Formula, Symmetry, Case, Method, Remark, Result
4H-silicon carbide, P63mc, "pair made of interstitial N and a S dopant on a C site, 4H polytype, charge 0, spin 1/2, on the hexagonal site of C, about C1 symmetry, nucleus: C with 4 Si at 1.88 to 1.89 Å, 3.58 Å from the atom with the most spin", DD-PBE0 on HSE06 geometries, this charge is never the stable one, isotropic ¹³C hyperfine coupling a 28.6 MHz; axial ¹³C hyperfine coupling b (A∥ = a + 2b) 0.17 MHz; net spin on the atom (in its Voronoi cell) 0.005 electrons
carbon, Fd-3m, "Tc substitutional, charge +1, spin 1, about Td symmetry, nucleus: C with 4 C at 1.51 to 1.56 Å, 2.58 Å from the atom with the most spin, mean of 12 alike", r²SCAN on HSE06 geometries, in a test radical the isotropic part was over 25% off the all-electron value, isotropic ¹³C hyperfine coupling a 18.5 MHz; axial ¹³C hyperfine coupling b (A∥ = a + 2b) 2.13 MHz
α-Al2O3, R-3c, "C on Al's site next to Cl on O's site, charge +1, spin 1/2, about C1 symmetry, nucleus: C with 3 O at 1.35 to 1.41 Å, part of the defect and with the most spin", r²SCAN on HSE06 geometries, in a test radical the isotropic part was over 25% off the all-electron value, isotropic ¹³C hyperfine coupling a 660 MHz; axial ¹³C hyperfine coupling b (A∥ = a + 2b) 80.9 MHz